First-principles data

[DFT-HSE06] 4H-zinc sulfide [P6_3mc], indium incorporated on the zinc sublattice (site 2 of 2), 25% In (remark: doubtful): net spin magnetic moment per cell = 0.250 μ_B, largest single-site spin moment (m_max) = 0.052 μ_B